Simulation summary

compound & space group & case & functional & volume [Å³/atom] \\
\hline
Cs$_{2}$Al$_{2}$SO$_{3}$ & #166 & (0001) plane strained biaxially by +1.5% & PBE & 21 \\
CaMgOS & #160 & - & PBE & 16 \\
Zn3SSe2 & Imm2 & - & Stillinger-Weber (force field) & 22 \\
Ca$_{2}$HgH$_{6}$ & #139 & - & r²SCAN & 11 \\